Simulation summary

| Crystal | Space group | System | Method | Remark | Energy relative to the R3m order with 43% unlike pairs [meV/atom] |
|---|---|---|---|---|---|
| In2Ga2AlAs5 | R3m | R3m order with 14% unlike pairs | revPBE+D3(BJ) | doubtful: it includes the strain energy of another functional's geometry | -0.949 |
| Ga3Al4P7 | R3m | R3m order with 29% unlike pairs | DFT-r2SCAN | - | -0.782 |